DFT results

## NiSi2 (space group Fm-3m), +0.75% biaxial strain in the (001) plane
GFN1-xTB (tight binding) results
remark: without LO-TO splitting
ω_max(Γ): 208 1/cm

## TaSbS8 (space group P422)
PBEsol results
remark: doubtful: it includes the strain energy of another functional's geometry
formation energy from the elements: -0.32 eV per atom

## B2 RbCl, +2.4% biaxial strain in the (110) plane
MACE-MPA-0 (machine-learned potential) results
energy relative to the unstrained structure: 3.016 meV per atom
⟨σ_∥⟩ (tension positive): 0.611 GPa

## GeSi3C3Sn (space group Cm), -0.5% biaxial strain in the (100) plane
PET-OMat-S (machine-learned potential) results
V/N: 13.9 Å³/atom